Computed values

B1 vanadium carbide; rSCAN; formation energy: -0.57 eV per atom; vs measured: formation enthalpy = -100.83 kJ/mol, or -0.52254 eV/atom (298 K)